Calculated properties

DFT-r2SCAN gives Hf5TaCo6 intermetallic (Immm) a ⟨q_Bader⟩(Hf) of 1.38 e, a ⟨q_Bader⟩(Ta) of 0.75 e and a ⟨q_Bader⟩(Co) of -1.27 e.